Crystal, Method, Work of separation [J m-2], Minimum interfacial distance [Å], Interface dipole Δ [eV]
LaOF(001) on top of CuCrO2(1-102), r2SCAN+rVV10, 1.58, 1.96, -0.486
NaF(100) on top of ZnAl2S4(100), r2SCAN+rVV10, 0.337, 1.83, -2.21